DFT-PBEsol gives Tl2BiAsCl8 (space group Immm, orthorhombic) (remark: doubtful: the cell and its end members may not have kept one structure) an energy of mixing ΔE_mix (reference states: TlBiCl4 and TlAsCl4, both in space group Cmmm) of -0.249 meV atom⁻¹.